Calculated properties

When a hydrogen interstitial (H_i) in In3MgTe4 (space group Pm-3m) is calculated with r2SCAN meta-GGA, the single-atom hydrogen binding energy in the host is -1.17 eV, the ΔV_rel(H_i) is 11.4 Å3 and the net cell magnetic moment change ΔM for one added H atom is 0.00 μ_B.

We ran r2SCAN meta-GGA on a Li2O6TeZr(01-12) slab (space group R3) (remark: may be polar) and found that its surface energy is 1.44 J m-2.